{"compound": "α-cristobalite SiO2(101) with 4.9 single silanols per nm²", "system": "etch step (*NH)(*O)2SiF + HF(g) + HF(g) → (*NH)(*O)SiF2 + *OH + HF(g) (HF breaking the Si-O back bond, with a second HF as the proton's relay; NH in place of one of the site's O neighbours), 1.63 nm² cell", "method": "HSE06-D3(BJ)//r2SCAN+rVV10", "theoretical initial thin-slab band gap including surface states [eV]": 6.91, "HOMO level of the slab before the etch step (E_vac = 0) [eV]": -8.25, "E_LUMO (slab, before reaction, vs. vacuum) [eV]": -1.34, "theoretical Eg of the thin slab at the TS, surface states included [eV]": 7.07, "theoretical E_LUMO − E_HOMO of the reacted thin slab (surface states counted, any gas product removed) [eV]": 7.45, "slab HOMO energy vs. vacuum after reaction, with any gas-phase product removed [eV]": -8.96}
{"compound": "Si(100)-2×1 surface with one OH and one H per dimer and all OH groups aligned on one side of the row", "system": "reaction O-H* + AlCl3 → O-AlCl2* + HCl (first ligand exchange), 1.18 nm² cell", "method": "HSE06-D3(BJ)//r2SCAN+rVV10", "remark": "its k-points omit Γ, so the gap may be too wide", "theoretical band gap of the thin slab before the reaction step (surface states included) [eV]": 1.99, "E_HOMO (slab, vs. vacuum, before reaction) [eV]": -5.25, "pre-reaction slab LUMO (vs. vacuum) [eV]": -3.26, "theoretical thin-slab Eg at the TS including surface states [eV]": 1.99, "theoretical thin-slab band gap with surface states for the product surface after any gaseous product has desorbed [eV]": 1.98, "slab HOMO energy vs. vacuum after reaction (any gas-phase product removed) [eV]": -6.15}